- the aqueous conversion of [MoO3(C7H4O3)(H2O)]²⁻ (distorted octahedral, singlet, ligand bound by 1 carboxyl O and 1 phenolic O) to [MoO3(C7H4O3)]²⁻ (trigonal bipyramidal, singlet, ligand bound by 1 carboxyl O and 1 phenolic O), balanced by liquid water; ligand, in any protonation state: salicylate: LC-ωPBE-D3(BJ)/SMD//B3LYP-D4 with no outer waters (remark: not checked against measurements) standard Gibbs energy change at 25 °C -14.9 kJ/mol
- gas-phase oxidative addition of H2O to RhCl3 to form RhH(OH)Cl3: transition-state theory with Eckart tunneling on ωB97M-V//ωB97X-D3(BJ) (remark: this method missed its lab check on rates; a ground state's spin is unsure; needs a change of spin, so may be far slower; may be far slower at low pressure; a path in another spin may be far faster) log10 of the reaction probability per collision (100 °C, triplet path, high-pressure limit) -25.1, log10 of the reaction probability per collision (200 °C, triplet path, high-pressure limit) -20.6, log10 of the reaction probability per collision (300 °C, triplet path, high-pressure limit) -17.6, log10 of the reaction probability per collision (400 °C, triplet path, high-pressure limit) -15.4
- polar orthorhombic (Pca21) Hf0.5Zr0.5O2 with Ti on 12.5% of the cation sites, εxx = εyy = -2% referred to the polar phase's (001) plane, this phase's own lowest-energy orientation, one SQS realization, Hf14Zr14Ti4O64: r²SCAN+rVV10 volume per cation site 33.00 Å³, mean in-plane stress (positive if tensile) 0.0 GPa
- attack of H3PO4 in water that splits the Ga–N bond of [Ga(OH)3–NH2]⁻ (an anionic cluster modeling GaN in an alkaline environment), microsolvated by 3 extra waters, 1 mol/L etchant, metal binds the entering ligand first: ωB97M-V/SMD//B3LYP-D4 (remark: this method missed its lab check; the change with temperature is unreliable; the metal has fewer neighbors than in many solids, so may react far more easily than its film; the metal may hold too few waters; ωB97M-V's barriers on metals are below measured ones) Gibbs energy barrier at 80 °C (largest rise from the reactants or any minimum reached first) 30.4 kJ/mol, log10 of the Eyring rate per bond in s⁻¹ (80 °C, 1 mol/L of etchant) 8.4, Gibbs energy barrier at 160 °C (largest rise from the reactants or any minimum reached first) 30.3 kJ/mol, log10 of the Eyring rate per bond in s⁻¹ (160 °C, 1 mol/L of etchant) 9.3
- adsorbate-free Cu (111) facet, Si atom (bonded to 3 H and N, and to 2 Cu of the surface) of intact adsorbed (di-sec-butylamino)silane, coverage = 1.14/nm2: RPBE ΔSCF on r²SCAN+rVV10 geometries (remark: not checked against measurements) core-level Si 2p3/2 binding-energy shift (relative to Si bonded to 3 H and N in gaseous SiH3(NsBu2), after adding the adsorbate-free surface's work function) -1.16 eV
- initially bare amorphous HfO2 surface with O replaced by 2 F (0.8 per nm²), recoil ejection of Hf from the surface, kick along the outward normal to the Hf atom, which has 5 Hf-O and 1 Hf-F bonds to the surface and lies 1.08 Å below the highest atom, 1.19 nm² cell at 0 K, one trajectory after a recoil of 19.77 eV, the departing fragment being the kicked atoms with any ligands that hung on them, less any that have broken away: r²SCAN molecular dynamics (remark: a learned potential made the glass) magnetic moment within the departing fragment's atomic spheres (at 12.97 fs) 0.00 μB, magnetic moment within the departing fragment's atomic spheres (at 23.71 fs) 0.00 μB, magnetic moment within the departing fragment's atomic spheres (at 37.94 fs) 0.00 μB, magnetic moment within the departing fragment's atomic spheres (at 51.05 fs) 0.00 μB, magnetic moment within the departing fragment's atomic spheres (at 67.38 fs) 0.00 μB, magnetic moment within the departing fragment's atomic spheres (at 84.94 fs) 0.00 μB
- polar orthorhombic Hf0.5Zr0.5O2 (space group Pca2_1) with 6.25% of the cations replaced by Ge and 6.25% by Ce, stress-free, one Hf14Zr14Ge2Ce2O64 SQS, monodomain, 1 = long axis, 3 = polarization direction with fluorite as the nonpolar reference: r²SCAN+rVV10 (remark: not checked against measurements) piezoelectric constant e33 -1.94 C/m², piezoelectric constant e31 -2.00 C/m², piezoelectric constant e32 -1.84 C/m², piezoelectric constant e15 -0.33 C/m², piezoelectric constant e24 0.98 C/m²
- bare (110)-oriented W, band of the bend of CH bonded to two C and three W (mixed with the skeletal bend at CH bonded to two C and three W; bend of CH bonded to two C and two W; the 3rd highest in wavenumber of 3 such; one mode per cell) at the reacting site after the step RuCp2 → Ru(C5H5)* + C5H5*, cell area 1.1 nm²: DFT (PBEsol) (remark: not checked against measurements; the product may have lower forms) infrared intensity (per cell, field normal to the surface) 1.2 km/mol
- bare Ru(0001), ordered monolayer of the sulfonic acid C6H6O3S (R-SO3H → RSO3* + ½ H2, R = phenyl), 4.54 molecules per nm², 2 per cell: optB88-vdW on rev-vdW-DF2 geometries (remark: not checked against measurements; noisy by about 0.05 eV) work function of the uncoated surface 5.32 eV
- cleavage of CH4* into CH3* and H* on CoSi(100) with Co/Si termination and 6.8 preadsorbed CH3 per nm², surface cell area 1.17 nm²: optB88-vdW//rev-vdW-DF2 (remark: the same calculation in rev-vdW-DF2 missed its lab check on clean surfaces' barriers) activation barrier from the adsorbed reactant 1.12 eV, energy of the transition state relative to the gas-phase reactant 0.87 eV, energy of the transition state less that on the clean surface, both relative to the gas 0.37 eV
- HfSiO4 (I41/amd), Fe(Si): DD-RSH-CAM distance from the Fe atom to its nearest neighbour, O (charge +2) 1.71 Å, displacement of the Fe atom from the lattice site (charge +2) 0.17 Å, distance from the Fe atom to its nearest neighbour, O (charge +1) 1.75 Å, displacement of the Fe atom from the lattice site (charge +1) 0.25 Å, distance from the Fe atom to its nearest neighbour, O (charge -1) 1.82 Å, displacement of the Fe atom from the lattice site (charge -1) 0.00 Å
- gaseous IrHCl2, name: dichlorohydridoiridium: binary-encounter-Bethe (BEB) theory on G0W0 levels//ωB97X-D3(BJ) (remark: not checked against measurements) peak total electron-impact ionization cross section 13.5 Å², electron energy at the peak of the ionization cross section 70 eV
- gaseous MgCp2(OH2), name: aquabis(cyclopentadienyl)magnesium: ωB97M-V//ωB97X-D3(BJ) (remark: more diffuse functions might bind the anion more) H 1s share of the extra electron's orbital in the rearranged anion 15 %, Mg 3s share of the extra electron's orbital in the rearranged anion 7 %, share of the extra electron's orbital in the rearranged anion that lies outside the free atoms' occupied shells 71 %, root-mean-square radius of the extra electron's orbital in the rearranged anion 4.1 Å
- gaseous BiGa(tBu)3(Et)3, from the crystal with space group P21/c, 4 formula units per primitive cell: rev-vdW-DF2 dipole moment 2.95 D, mean Ga-C bond length 2.053 Å, mean Bi-C bond length 2.288 Å, mean Bi-Ga bond length 2.993 Å
- β-SiC, Ag(Si), 3C polytype, charge 0, spin 3/2, about Td symmetry, nucleus: Si with 4 C at 1.88 to 1.89 Å, 6.18 Å from the atom with the most spin, mean of 12 alike: r²SCAN on HSE06 geometries net spin on the atom (in its Voronoi cell) 0.004 electrons
- gas-phase ligand exchange Ti(N(CH3)2)4 + Al(CH3)2Cl → Ti(N(CH3)2)3Cl + Al(N(CH3)2)(CH3)2: ωB97X-D3(BJ) reaction entropy at 298 K and 1 bar -13.5 J/(mol K), zero-point contribution to the reaction enthalpy 4.9 kJ/mol
- gas-phase oxidative addition of N2H4 to Pt(CH3)2(CO)2 to form Pt(CH3)2(NH2)2(CO)2: PBE0-D3(BJ)//ωB97X-D3(BJ) (remark: the same calculation in ωB97M-V missed its lab check on transition metals' reaction enthalpies) reaction enthalpy at 298 K 61.3 kJ/mol
- amorphous indium zinc oxide with an atomic In:Zn ratio of 1:5, Zn atom (bonded to 3 O and 1 H; to 4 O without the defect; 1.72 Å from the defect) at an O vacancy holding two H (charge +2; as one H on metal and a hydroxyl; the missing O was bonded to 4 Zn; nearest metals Zn at 1.7 Å, Zn at 2.0 Å, Zn at 2.2 Å, Zn at 2.6 Å and In at 3.1 Å): r2SCAN meta-GGA (remark: not checked against measurements; a learned potential made the glass; includes a lasting rearrangement of the glass; without the cell's charged background, about 0.2 eV higher per unit of positive charge; with the core hole its sign may differ) initial-state Zn 1s binding-energy shift (relative to its element's mean in the defect-free film) 0.56 eV, initial-state Zn 1s binding-energy shift (relative to the same atom without the defect) 0.67 eV
- otherwise H-passivated Si(110) surface, reaction SiH2Cl2(g) → SiHCl2* + H* (dissociative adsorption) at two top atoms that face each other across a trough (bare Si and bare Si), 1.25 nm² surface cell: rev-vdW-DF2//r²SCAN+rVV10 (remark: r2SCAN+rVV10 missed its lab check on barriers; a barrierless path may exist) activation barrier (from the adsorbed state) -0.04 eV, transition-state energy (relative to the separated reactants) -0.32 eV, reverse barrier 2.02 eV, overall barrier (largest rise from any state to a later one) 0.00 eV
- elementary step NiCl2* → NiCl* + Cl* on the Cl-precovered (8.7 per nm²) Si-terminated NiSi2(111) surface, surface cell area 1.15 nm²: rev-vdW-DF2 (remark: this method missed its lab check on clean surfaces' barriers; the surface itself rearranges; the layer rearranges into a higher form than its reference, and a lower one may exist; the saddle has no imaginary mode on a rigid slab) reverse activation barrier from the separately adsorbed products 0.96 eV
- amorphous InGaZnO_x (In/Ga/Zn molar ratio 5/1/3), In atom (bonded to 5 O; to 6 O without the defect; 3.08 Å from the defect) at interstitial H (charge +1; as a hydroxyl; nearest metals Zn at 2.3 Å, Zn at 2.4 Å, Zn at 2.6 Å, In at 2.8 Å and Zn at 3.0 Å): r2SCAN meta-GGA (remark: such values missed their lab check, which had only other elements; a learned potential made the glass) quadrupole coupling C_Q of ¹¹⁵In -231 MHz, field-gradient asymmetry η 0.82
- Ta (Im-3m), random substitution of tantalum by gallium, N_defects/N_sites = 12.0/100, static ions, directional average: LDA + Kubo-Greenwood on PBEsol geometries residual resistivity 60.3 μΩ cm, residual resistivity per defect concentration 5.0 μΩ cm per % of sites
- surface reaction Al(N(CH3)2)2(ads) → Al(N(CH3)2)(ads) + N(CH3)2(ads) on RuAl(110) with Al/Ru termination: harmonic transition-state theory on r²SCAN+rVV10//rev-vdW-DF2 (remark: the same calculation in rev-vdW-DF2 missed its lab check on barriers; the slab's lower magnetic state isn't used) log10 of the forward rate constant in s⁻¹ (200 °C) 8.0, log10 of the forward rate constant in s⁻¹ (300 °C) 9.1, log10 of the forward rate constant in s⁻¹ (400 °C) 10.0, log10 of the backward rate constant in s⁻¹ (300 °C, per site at unit coverages) 9.9
- gaseous IrCp(CO)(thf), name: carbonyl(cyclopentadienyl)(tetrahydrofuran)iridium: binary-encounter-Bethe (BEB) theory on Hartree-Fock orbitals with an ωB97M-V threshold (remark: not checked against measurements) peak total electron-impact ionization cross section 31.4 Å², electron energy at the peak of the ionization cross section 78 eV